First-principles data

Ni1 Si1 (Pnma, No. 62), random substitution of silicon by chlorine, Si-site fraction 24%, overall site fraction 12.0/100; DFT (PBEsol) (remark: a cell changed shape, which a film might not allow); minimum interatomic distance r_min for Cl-Cl pairs 2.93 Å; minimum Cl–Si nearest-neighbor distance 2.68 Å; minimum Cl–Ni nearest-neighbor distance 2.15 Å; minimum interatomic distance r_min for Si-Si pairs 2.51 Å; minimum Si–Ni nearest-neighbor distance 2.17 Å; minimum interatomic distance r_min for Ni-Ni pairs 2.38 Å
Ni1 Si2 (Fm-3m, No. 225), random substitution of silicon by chlorine, Si-site fraction 18%, overall site fraction 12.1/100; DFT (PBEsol) (remark: the lattice partly rebuilt itself on relaxing; a cell changed shape, which a film might not allow); minimum interatomic distance r_min for Cl-Cl pairs 2.81 Å; minimum Cl–Ni nearest-neighbor distance 2.10 Å; minimum Cl–Si nearest-neighbor distance 2.13 Å; minimum interatomic distance r_min for Ni-Ni pairs 2.51 Å; minimum Ni–Si nearest-neighbor distance 2.12 Å; minimum interatomic distance r_min for Si-Si pairs 2.31 Å